Compound; Space group; Case; Theory; Magnetic moment [μB per atom]
Mn2Ni3Cu; P4/mmm; -; DFT (r2SCAN); 1.58
TiMnRhCo; F-43m; -; BEEF-vdW; 1.21
FeGeOS; P2_12_12_1; -; DFT (r2SCAN); 0.40
LuVO3 perovskite(100); -; 11.1-Å-thick slab; HSEsol; 0.40
MgNbCo2; P4/mmm; -; DFT (LDA); 0.01
Li3CeBi2(10-10); P-3m1; 12.1-Å-thick slab; SCAN+rVV10; 0.17
CoPdNi2(11-20); R3m; 7.7-Å-thick slab; DFT-PBEsol; 0.88
TaMnRuGa(110); F-43m; 6.4-Å-thick slab; DFT (LDA); 0.48